Mn4NiTe2 (I4/mcm) / DFT (r2SCAN) / largest atomic magnetic moment 3.90 μ_B / spontaneous magnetization 0.00 T / magnitude of the spin polarization at the Fermi level 0.00 % / lowest energy among non-FM spin configurations, referenced to FM -11 meV per magnetic atom
Lu(NH2)3(01-18) surface (R-3c) / HSE06, as a correction to r2SCAN / IP (HSE06, most stable facet) 6.14 eV / electron affinity (EA) from the HSE06 hybrid functional 1.32 eV
CsRb2CaH5(110) surface (Immm) / r2SCAN+rVV10 (remark: may be polar) / specific surface energy 0.59 J m-2
KYGeO4 (Pnma) / r2SCAN+rVV10 / crystal density 4.16 g cm⁻³ / E_compound − E_competing phases 12 meV per atom / cohesive energy 5.63 eV per atom
Sc3CO2 (C2/c) / DFT (PBEsol) / incompressibility 184 GPa
PbMgTeO6 (P42nm) / r2SCAN+rVV10 / net spin moment 0.00 Bohr magnetons per atom
Ba2Fe2O5 (Imma) / a learned potential, harmonic, on a structure that the potential relaxed and DFT didn't / frequency of the softest zone-centre optic mode with a machine-learning interatomic potential (negative when imaginary) 78 1/cm / ML-potential frequency of the top Gamma-point phonon excluding the LO shift 839 1/cm / phonon ω_min over cell-doubling q (ML potential, < 0 if imaginary) 49 1/cm / most negative phonon frequency (MLIP, 0 if no imaginary modes) 0 1/cm / upper limit of the phonon spectrum predicted by an ML potential 844 1/cm / MLIP-predicted mean phonon wavenumber 285 1/cm
Cu5Al5GeO12 (P2/m) / r2SCAN+U+rVV10 / E_f -2.29 eV per atom
BaIrSn (P4/nmm) / r2SCAN+rVV10 / elastic shear modulus 24 GPa / elastic modulus (E) 61 GPa
Ba4Ti4Ge5O22 (C2/m), V on Ge's site / r2SCAN, against HSE06's band edges / donor level below the CBM 1.03 eV / depth of the deepest vanadium defect level 1.03 eV
MgCuGa2 (Pnma) / DFT (r2SCAN) / elastic shear modulus 34 GPa / elastic modulus (E) 90 GPa
YCo (Pm-3m) / DFT (r2SCAN) / charge-current spin polarization Pj (majority spin positive) 0.00 % / lowest plasma frequency ωp along any direction 3.31 eV / maximum directional plasma frequency ωp,max 3.31 eV / ρλ 21.4 10⁻¹⁶ Ω m² / resistivity × electron MFP, best axis 21.4 10⁻¹⁶ Ω m² / resistivity times electron mean free path along the axis where the product is largest 21.4 10⁻¹⁶ Ω m²
MoCd7As16 (I222) / DFT (r2SCAN) / largest atomic magnetic moment 2.57 μ_B / spontaneous magnetization 0.00 T / lowest energy among non-FM spin configurations, referenced to FM -2 meV per magnetic atom
BaSr3Ni4 (P3m1) / DFT (r2SCAN) / volume per atom 29.6 Å³/atom
In7GaP8 (F-43m) / hybrid DFT (HSE06) / theoretical fundamental gap including spin–orbit effects 1.37 eV
Sc5Ni2Sn (I4/mcm) / DFT (r2SCAN) (remark: the magnetic order is undecided) / net spin moment 0.04 Bohr magnetons per atom